hexagonal SrPdP (space group #194), pair: P Pd by PET-MAD, in a cluster expansion on structures that the potential relaxed and DFT didn't -> chemical ordering energy from a cluster expansion fitted to a machine-learning potential 197 meV per atom
Pt2GaAl2 (space group P-3m1), pair: Al Ga by PET-MAD, in a cluster expansion on structures that the potential relaxed and DFT didn't -> chemical ordering energy from a cluster expansion fitted to a machine-learning potential -17 meV per atom
LiBiSe2 (space group Fdd2), pair: Bi Li by PET-MAD, in a cluster expansion on structures that the potential relaxed and DFT didn't (remark: from a poor fit) -> chemical ordering energy from a cluster expansion fitted to a machine-learning potential 2 meV per atom
Ti2TaB4 (space group Pmm2), pair: Ta Ti by PET-MAD, in a cluster expansion on structures that the potential relaxed and DFT didn't -> chemical ordering energy from a cluster expansion fitted to a machine-learning potential 21 meV per atom